With a photovoltaic cell's simulation (drift-diffusion, with HSE06's gap and AMSET on r2SCAN's bands), we obtain for tetragonal ordered Mg0.5Cd0.5Te (P-4m2) a η_cell under lamp irradiation of 16.68 %, a fill factor under lamp illumination of 81 %, an Isc per watt of incident lamp light of 185 mA/W and an open-circuit voltage under lamp illumination of 1.11 V.